According to r2SCAN, GaMn₇N₂ [P4/mmm] has a total magnetic moment per atom of 0.99 Bohr magnetons per atom. Measurements on Mn3.5Ga0.5N (alloy, perovskite, Pm-3m) find a saturation moment per atom of 0.143 μB (0 K).
At the r2SCAN level, IrFe₈Mo₃ [P3m1] shows a volume dependence of the magnetic moment, ∂ln m/∂ln V of 1.16 and a hydrostatic bulk modulus of 195 GPa.
At the r2SCAN level, RhVNb₂ [Ama2] (remark: metallic, and in good metals electrons carry most of the heat) shows a K/μ of 2.26, a longitudinal elastic wave velocity (v_l) of 6.22 km/s, a transverse speed of sound of 3.28 km/s, a Debye-averaged speed of sound of 3.67 km/s, a Debye temperature θ_D of 434 K and a minimum lattice contribution to the thermal conductivity of 1.1 W/(m·K).
According to r2SCAN+U, WTlKF₆ [P3̄1c] has an occupation n_3p per K atom of 6.0, an occupied K 3p band centre relative to the VBM of -12.91 eV, an occupation n_6s per Tl atom of 1.9, an occupied Tl 6s band centre relative to the VBM of -3.71 eV, an occupation n_6p per Tl atom of 0.3 and an occupied Tl 6p band centre relative to the VBM of -5.37 eV.
At the r2SCAN level, uranium tetraboride (UB₄) [P4/mbm] shows an interband contribution to ε_2 at 3 eV of 12 and an interband contribution to ε_2 at 5 eV of 8.3.
At the r2SCAN+rVV10 level, ordered Sr₀.₂₅Ca₀.₇₅Se [P4/mmm] shows an energy separation between the two highest valence bands of 0.00 eV.
According to HSE06, Nb₃Sr₂Ba₅O₁₅ [I4] has a calculated bandgap of 0.13 eV.
According to HSE06, BaZn2Sn2O7 [I4/mmm] has a calculated direct gap E_g^dir of 3.57 eV, a calculated band gap in the presence of spin-orbit coupling of 2.85 eV and a calculated min. direct gap (incl. SOC) of 3.54 eV.
According to r2SCAN, NbTi₄C₄ [I4/m] has a mean atoms-in-molecules (AIM) basin volume for Ti of 8.9 Å^3, a mean atoms-in-molecules (AIM) basin volume for Nb of 16.3 Å^3 and a mean atoms-in-molecules (AIM) basin volume for C of 12.9 Å^3.
At the r2SCAN level, La2Zn2Ga [C2/m] shows an occupation n_4s per Ga atom of 1.3, a gallium 4s band centre (filled states only, Fermi level at zero) of -6.17 eV, an occupation n_4p per Ga atom of 2.7 and a gallium 4p band centre (filled states only, Fermi level at zero) of -1.76 eV.
At the r2SCAN level, Hf2PdPt9 [P4/mmm] shows a formation energy from the elements of -0.79 eV/atom.
At the r2SCAN+rVV10 level, TlRb₅I₆ [C2/m] shows a NN Tl–I separation of 3.55 angstrom and a NN Rb–I separation of 3.62 angstrom.
At the r2SCAN level, Sc₂MgS₃ [P3̄m1] shows an interband contribution to ε_2 at 0.5 eV of 25, an interband contribution to ε_2 at 0.75 eV of 6.1, an interband contribution to ε_2 at 1 eV of 3.6, an interband contribution to ε_2 at 1.25 eV of 5.6, an interband contribution to ε_2 at 1.5 eV of 9.2 and an interband contribution to ε_2 at 2 eV of 12.
At the r2SCAN level, Ga₅CuPd [C2/c] shows a density of states at the Fermi level of 0.21 per eV per atom.
At the r2SCAN level, SrMg2Cu2Ge2 [R-3m] shows an absolute value of eQV_zz/h at the magnesium nucleus of 2.67 MHz, a highest pure quadrupole resonance frequency of magnesium of 0.801 MHz, an EFG tensor eigenvalue V_zz for Cu of 5.37 ×10²¹ V/m², a Cu-site field-gradient asymmetry parameter of 0.00, an absolute value of eQV_zz/h at the copper nucleus of 28.6 MHz and a highest pure quadrupole resonance frequency of copper of 14.3 MHz.
According to r2SCAN+rVV10, ScCe₃Tl₃S₈ [R3̄m] has a Fermi-level density of states g(E_F) in the presence of SOC of 0.99 per eV per atom.
At the r2SCAN level, RhNi₂Te₄ [Imma] shows a Fermi-level density of states g(E_F) in the presence of SOC of 0.50 per eV per atom.
According to r2SCAN shifted to the HSE06 gap, Hf₂La₂O₅Se₂ [I4/mmm] has a direct-transition absorption onset at α = 1 × 10⁴ cm⁻¹ of 3.23 eV, a calculated onset–gap separation (E_onset − E_gap) of 0.46 eV, a direct-transition absorption onset at α = 10 × 10⁴ cm⁻¹ of 4.29 eV, an absorption coefficient at 589 nm from direct transitions of 0.00 per μm and a photovoltaic efficiency limit of a 0.5 μm film from direct optical transitions of 2.2 %.
According to r2SCAN, Pt₂Rh₂Re [I4/mmm] has a CIE L* of 89, an a* of 0.00, a CIE b* of 3 and a colour coordinate C* (CIELAB) of 3.
According to r2SCAN, LiAuSe [Fddd] has a conduction-band effective mass of 0.27 mₑ.
According to r2SCAN+rVV10 shifted to the HSE06 gap, C₈H₆BrNS [P2₁2₁2₁] has an a-axis refractive index at 589 nm of 2.43, a RI at 589 nm (along b) of 1.93 and an index of refraction along c at a wavelength of 589 nm of 1.99.
According to r2SCAN, Zn₄AuAg₃La₂ [P4̄m2] has an interband contribution to ε_2 at 0.5 eV of 109, an interband contribution to ε_2 at 0.75 eV of 64, an interband contribution to ε_2 at 1 eV of 42, an interband contribution to ε_2 at 1.25 eV of 25, an interband contribution to ε_2 at 1.5 eV of 19 and an interband contribution to ε_2 at 2 eV of 15.
At the r2SCAN+rVV10 level, C₂₀H₂₆N₄O₆ [P1̄] shows a conduction-band effective mass of 5.50 mₑ.
At the r2SCAN+rVV10 level, C₁₂H₂₀AuF₆N₄Sb [P1̄] shows a conduction-band density-of-states effective mass of 5.1 mₑ, a conduction band effective density of states N_c at 300 K of 2.9e+20 cm^-3, an energy difference between the first and second conduction bands of 0.78 eV, an effective mass of holes of 4.3 mₑ, a density of states effective mass of holes of 6.7 mₑ and an effective DOS N_v (T = 300 K) of 4.3e+20 cm^-3.